Calculated properties

Formula, Symmetry, Case, Functional, Remark, Result, experiment
CoRuP₂(001) surface, "P2₁/m, #11", 5.8 Å thick film, PBEsol+DMFT, -, highest long-lived on-site d-electron moment in the paramagnetic (PM) phase 0.119 μ_B; largest instantaneous d-electron local moment 1.470 μ_B; quasi-particle mass in units of the bare band mass 1.187, -
Pd₂PtSn₂(100) surface, "Cmc2₁, #36", 8.6 Å thick film, HISS, doubtful: it includes the strain energy of another functional's geometry, surface energy σ 1.3 J m-2, -
W₃MoRu₁₂, "Pmm2, #25", "neutral tungsten-site vacancy (VW) (site 3 of 3), periodic cell with 32 atoms", DFT-r2SCAN, -, DOS near E_F (about ±0.4 eV) 0.958 states/eV per atom, -
Fe₅Rh(100) surface, "C2/m, #12", 17.2 Å thick film, MGGAC, -, net magnetization 2.6 μ_B/atom, -
β-quartz GeO₂, "P6₂22, #180", -, DFT-r2SCAN, -, calculated density 3.527 g/cc; avg. NN distance r_NN 1.731 angstrom; lattice parameter a 5.373 angstrom; unit-cell parameter c 5.910 angstrom; average distance between Ge and its 4 nearest neighbours 1.731 angstrom, GeO2 (phase not stated): density = 4.25 g/cm³
HgZn₄SeTe₄, "R3m, #160", -, DFT-PBEsol, -, compression modulus 50 GPa, -
BaCa4Zn, P4/mmm, -, DFT-PBEsol, -, DOS near E_F (about ±0.2 eV) 1.271 states/eV per atom; arithmetic mean of the Voigt and Reuss shear moduli 10.78 GPa; Young's modulus (Voigt–Reuss–Hill average) 27.11 GPa; second-order elastic constant C11 38.31 GPa; second-order elastic constant C12 4.83 GPa; second-order elastic constant C13 13.76 GPa, -
NbWIrO₉, "P3, #143", "neutral oxygen-site vacancy (VO) (next to 1 Nb and 1 W), periodic cell with 36 atoms", DFT-HSE06, -, DOS near E_F (about ±0.4 eV) 0.251 states/eV per atom, -
Ti₃AuC, "Pm3̄m, #221", "hafnium incorporated on the titanium sublattice (HfTi), 1 of 21 replaced", SOGGA, -, DOS near E_F (about ±0.4 eV) 0.688 states/eV per atom, -
Zr₃Ti₂TaN₆, "C2/m, #12", -, DFT-r2SCAN, -, lattice parameter a 5.436 angstrom; cell parameter along the b axis 9.419 angstrom; unit-cell parameter c 5.443 angstrom, -
chalcopyrite CuGaS2, I-42d, "Re substituting for Ga, 1 in 8", TPSS, doubtful: it includes the strain energy of another functional's geometry, substitution energy E_sub 3.4 eV, -
ZrMnPt₂(100) surface, "I4̄m2, #119", 5.9 Å thick film, DFT-HSE06, -, net magnetization 1.1 μ_B/atom, -
LiTi3O6, R3, "neutral Li-on-Ti antisite (site 3 of 3), 40-atom cell, from the pure elements", DFT-r2SCAN, -, E_f 0.8 eV, -
MgBeSn₂As₄, "I4̄, #82", -, DFT-PBEsol, -, average electron effective mass 0.06 m₀, -
HfRuCo₄, "F4̄3m, #216", -, DFT-r2SCAN, -, DOS near E_F (about ±0.4 eV) 0.983 states/eV per atom; DOS spin polarization near E_F -55.48 %; max. atomic spin moment m_s 1.760 μ_B, -
SrCaSn₂Te₄, "P2/m, #10", "bismuth incorporated on the tin sublattice (BiSn) (site 1 of 2), 1 of 8 replaced", DFT-HSE06, doubtful: it includes the strain energy of another functional's geometry, substitution energy E_sub 1.3 eV, -